{"compound": "hexagonal WSe₂ (0001) deposited on tetragonal BaWO₄ (001)", "method": "r²SCAN+rVV10 with HSE06 band edges", "barrier height for holes going from WSe₂ to BaWO₄ [eV]": 2.93, "barrier height for electrons going from BaWO₄ to WSe₂ [eV]": -1.87}